DFT-PBEsol predicts that the (10-10) surface of MoCo2 (P63/mmc) (12.0 Å film) has a magnetization M of 0.20 μ_B/atom. DFT-PBEsol predicts that WAgCu (I4mm) has an elastic stiffness coefficient c13 of 164.2 GPa, an elastic stiffness coefficient c33 of 222.8 GPa, an elastic stiffness coefficient c44 of 105.3 GPa, a VRH Poisson's ratio of 0.346, a longitudinal wave speed c_L in a polycrystal of 4.583 km/s and a polycrystalline transverse sound velocity of 2.226 km/s. vdW-DF2 predicts that Ba2RhPdGa (P4/nmm) (remark: doubtful) has a D(E) averaged from about 0.2 eV below to about 0.2 eV above E_F of 0.400 states/eV per atom. DFT-PBEsol gives a neutral vacant Rh site (8-fold site) in Rh3CuAl2 (P4/mmm) (24-atom supercell) a D(E) averaged from about 0.4 eV below to about 0.4 eV above E_F of 0.520 states/eV per atom. AM05 gives ScAu4 (I4/m) a D(E) averaged from about 0.4 eV below to about 0.4 eV above E_F of 0.270 states/eV per atom. r2SCAN+rVV10 predicts that a neutral P antisite on the As site in Fr2AsP2 (Fmmm) (30-atom supercell) has a theoretical largest gap near E_F of 0.867 eV and a theoretical HOMO-LUMO gap of 0.867 eV. DFT-HSE06 gives a thin film exposing the (110) face of RhZn (about 10 Å thick, with nickel in place of the outermost rhodium) a D(E) averaged from about 0.2 eV below to about 0.2 eV above E_F of 0.338 states/eV per atom. BEEF-vdW predicts that the (10-10) surface of Sc2AuAl3 (P6_3/mmc) (13.9 Å thick layer) has a WF of 3.81 eV. DFT-HSE06 predicts that the (10-11) surface of Hf2CN4 (P-3m1) (11.3 Å film) has a surface energy per unit area of 0.96 J/m². HSEsol gives the (010) surface of FrAsH (C2/m) (11.5 Å thick layer) a theoretical bandgap energy of 0.64 eV. DFT-HSE06 gives a neutral vacant Zr site (17-fold site) in Zr5Sb3S (P-31m) (54-atom cell, μ_i = μ_i(pure element)) (remark: doubtful: it includes the strain energy of another functional's geometry) a formation enthalpy of 1.53 eV. rVV10 gives a 2D sheet of ScTeSe4 (C2/m) (number of layers: 1) a formation energy of -0.48 eV/atom. PET-OMat-S (machine-learned potential) gives W on the Mo site (6-fold site) in Mo3C2Si (P6_3/mmc) (site fraction 1/24) a ΔE_sub of 0.25 eV. DFT-PBEsol predicts that RbSb2 (C2/m) has a formation energy of -0.27 eV/atom. DFT-r2SCAN predicts that the (010) surface of Rb2Se5 (C2/m) (17.0 Å thick layer) has an E_vac − E_VBM of 4.48 eV. DFT-HSE06 gives a neutral vacant Si site in TaSiC2 (P-4m2) (32-atom cell, μ_i = μ_i(pure element)) (remark: doubtful: it includes the strain energy of another functional's geometry) a formation enthalpy of 5.75 eV. MACE-MPA-0 (machine-learned potential) gives NaAg3ZrSe4 (P-43m) a bulk modulus of 30 GPa. DFT-PBEsol predicts that a neutral vacant Ga site (site 1 of 2) in Ga4Al3As7 (R3) (56-atom cell, μ_i = μ_i(pure element)) (remark: doubtful) has a formation enthalpy of 3.43 eV. DFT-PBEsol predicts that Pt on the Ru site in TaRuCoZn (F-43m) (site fraction 1/8) has a D(E) averaged from about 0.4 eV below to about 0.4 eV above E_F of 0.459 states/eV per atom. SevenNet-0 (machine-learned potential) gives the (110) surface of FePd2Cu (P4/mmm) (3.8 Å thick layer) a surface energy per unit area of 1.23 J/m². DFT-PBEsol gives the (100) surface of Cd2OSe (Cmc2_1) (3.7 Å thick layer) a surface energy per unit area of 0.32 J/m². r2SCANh gives a neutral vacant O site in PbVAsO6 (P312) (27-atom supercell) (remark: doubtful) a theoretical largest gap near E_F of 1.376 eV. r2SCAN50 predicts that a neutral Cd antisite on the Ba site in Ba2CdH6 (I4/mmm) (36-atom supercell) has a theoretical largest gap near E_F of 4.511 eV and a theoretical HOMO-LUMO gap of 4.511 eV. DFT-r2SCAN predicts that the (001) surface of CsO4Br (I4_1/amd) (11.1 Å thick layer) has a surface energy per unit area of 0.11 J/m². MS-PBEl predicts that Ga14Se7BiTe13 (P1) (remark: doubtful) has a maximum spin magnetic moment on a single atom of 0.037 μ_B. DFT-r2SCAN gives a (0001) film of Sc4Co2Au (about 14 Å thick (on the ordered crystal's own axes), with Zr for the outermost Sc) a WF of 2.73 eV. DFT-PBEsol predicts that the (100) surface of Eu2CN2Cl2 (C2/m) (9.4 Å thick layer) has a magnetization M of 2.00 μ_B/atom. DFT-r2SCAN predicts that the (001) surface of Sr2CrN3 (P-1) (18.1 Å thick layer) has an electron affinity χ of 2.22 eV. DFT-r2SCAN predicts that a neutral vacant In site (site 1 of 3) in In3Ga5Se6S2 (P3m1) (48-atom cell, μ_i = μ_i(pure element)) (remark: doubtful: it includes the strain energy of another functional's geometry) has a formation enthalpy of 2.34 eV. DFT-r2SCAN gives Mg2Sc3Pd3 (P6_3/mcm) a unit-cell edge length a of 7.932 Å and a unit cell dimension c of 5.510 Å. DFT-HSE06 predicts that Br on the O site in rocksalt cadmium oxide (site fraction 1/16) (remark: doubtful: it includes the strain energy of another functional's geometry) has a ΔE_sub of 2.97 eV. DFT-HSE06 predicts that a neutral vacant vanadium site (next to 3 C and 3 N) in Nb2VCN2 (P3m1) (48-atom cell, μ_i = μ_i(pure element)) (remark: doubtful: it includes the strain energy of another functional's geometry) has a formation enthalpy of 4.19 eV.